Simulation summary

amorphous InGaZnO4, Ga atom (bonded to 4 O; 3.89 Å from the defect) at an O vacancy holding one H (charge -1; as H on metal; the missing O was bonded to 2 Ga and 1 Zn; nearest metals In at 2.0 Å, In at 2.1 Å, In at 2.4 Å, Ga at 2.8 Å and Ga at 3.5 Å) by LAK on r2SCAN geometries (remark: such values missed their lab check; a learned potential made the glass; it may ionize in a larger cell; metals trap two of the electrons, and in HSE06 such forms are almost never as stable as charge +1) => ⁷¹Ga quadrupole coupling constant (C_Q) -26.0 MHz
amorphous-phase Ga₂O₃, Ga atom (bonded to 4 O; 3.62 Å from the defect) at an O vacancy holding two H (charge +2; as one H on metal and a hydroxyl; the missing O was bonded to 3 Ga; nearest metals Ga at 1.8 Å, Ga at 1.8 Å, Ga at 2.6 Å, Ga at 3.1 Å and Ga at 3.5 Å) by HSE06 on r2SCAN geometries (remark: such values missed their lab check; a learned potential made the glass) => ⁷¹Ga quadrupole coupling constant (C_Q) -13.9 MHz